- Cu2 O5 Zr1 in P2$_{1}$/m: r2SCAN calculated least direct gap 0.90 eV
- Co3 O5 Zr1 in Cm: r2SCAN+U calculated least direct gap 3.02 eV
- Gd$_{2}$Si$_{2}$O$_{7}$ (gadolinium disilicate) in P2$_{1}$/c: r2SCAN formation energy -3.43 eV per atom
- LiInTe$_{2}$ (lithium indium ditelluride) in R$\bar{3}$m: r2SCAN+rVV10 net magnetic moment 0.00 μB per atom
- AlVSeS3 in C2/m: r2SCAN+rVV10 calculated band gap 0.00 eV
- Cr1 Cu1 Mn1 O4 in Imma: r2SCAN+rVV10 volume 10.0 Å³ per atom
- Ni2AlO4 in Fd-3m, (100) surface: r2SCAN surface energy 1.20 J/m²
- C2 Ge1 Mn4 Pr2 Si1 in Amm2: r2SCAN (remark: 4f moments left out) net magnetic moment 0.00 μB per atom